Simulation summary

Crystal & Symmetry & Method & Magnetization [T] \\
\hline
FeAgRb₂Cl₆ & No. 225 & r²SCAN+rVV10 & 0.00 \\